* BaIn2Se2S2 (space group Cccm): r²SCAN+rVV10 electron mass (along a) 0.20 m_e, electron mass (along c) 0.36 m_e, electron mass (along b) 0.44 m_e
* SrP4 (space group P21/c): r²SCAN+rVV10 electron mass (at 15° from [101]) 0.36 m_e, electron mass (along b) 1.6 m_e, electron mass (along [10−1]) 2.9 m_e
* CsAs4O6I (space group P6/mmm): r²SCAN+rVV10 electron mass (in the ab plane) 0.34 m_e, electron mass (along c) 1.1 m_e
* C8H10ClN3O (space group P-1): r²SCAN+rVV10 electron mass (at 6° from a) 2.5 m_e, electron mass (at 19° from [011]) 13 m_e, electron mass (at 12° from [01−1]) 48 m_e
* Tl3PaPu3S8 (space group R-3m): r²SCAN+rVV10 electron mass (in the ab plane) 25 m_e
* BaLa2S4 (space group I-42d): r²SCAN+rVV10 electron mass (in the ab plane) 0.68 m_e, electron mass (along c) 0.96 m_e
* CaRu(BO3)2 (space group R-3): r²SCAN electron mass (in the ab plane) 5.0 m_e, electron mass (along c) 27 m_e
* SrHgNiF6 (space group P-31c): r²SCAN+U electron mass (in the ab plane) 0.68 m_e, electron mass (along c) 0.82 m_e
* VI3 (space group C2/c): r²SCAN+U+rVV10 electron mass (along b) 13 m_e, electron mass (along [101]) 34 m_e
* RbNaCdTe2 (space group I-4m2): r²SCAN+rVV10 electron mass (in the ab plane) 0.21 m_e, electron mass (along c) 0.17 m_e
* CeCdV2O8 (space group I-4m2): r²SCAN electron mass (along c) 15 m_e
* Ba2CuO2Cl (space group R-3m): r²SCAN electron mass (in the ab plane) 0.93 m_e, electron mass (along c) 7.2 m_e